Compound & Space group & System & Theory & Remark & Result \\
\hline
Y5PtZn4 & P4/mmm, No. 123 & (110) facet, 10.0 Å thin film & DFT-LDA & - & electron work function 2.92 eV \\
RuPt & R-3m, No. 166 & (11-20) facet, 6.8 Å thin film & DFT (PBEsol) & - & calculated Eg 0.00 eV \\
Ca2AsH & P4/nmm, No. 129 & (001) facet, 8.1 Å thin film & DFT (PBEsol) & - & surface formation energy 0.59 J/m² \\
HfTa2Nb2 & R-3m, No. 166 & - & WC & - & density of states within about 0.2 eV of the Fermi energy 1.391 states/eV per atom \\
Ba2NbSnO6 & Fm-3m, No. 225 & - & TASK & - & density of states within about 0.4 eV of the Fermi energy 0.178 states/eV per atom \\
Li2TeCl6 & P-31m, No. 162 & neutral point defect v_Cl, 27-atom cell, μi = μi(pure element) & DFT-LDA & doubtful: it includes the strain energy of another functional's geometry & defect formation energy 2.28 eV \\
Fe7GaAl4 & P-3m1, No. 164 & - & r2SCAN meta-GGA & doubtful: it includes the strain energy of another functional's geometry & heat of formation -0.17 eV/atom \\
WRh2 & Pnma & (010) surface, 8.7 Å film & SOGGA & - & density of states within about 0.2 eV of the Fermi energy 0.974 states/eV per atom \\
TaW3S5Se3 & P1 & neutral S vacancy (site 2 of 5), 24-atom cell & N12 & doubtful: the average over energy may be far from the value at the Fermi level itself, and can even change the other way & density of states within about 0.4 eV of the Fermi energy 0.180 states/eV per atom \\
Pb2CdSSe2 & I4mm, No. 107 & - & DFT (PBEsol) & - & density of states within about 0.2 eV of the Fermi energy 0.082 states/eV per atom \\
tetragonal BaNi2P4 & - & - & HSE06 hybrid DFT & - & density of states within about 0.4 eV of the Fermi energy 0.279 states/eV per atom \\
WRu3CoSi5 & P4mm, No. 99 & (110) facet, 4.1 Å thin film & PET-OMat-S (machine-learned potential) & - & surface formation energy 1.39 J/m² \\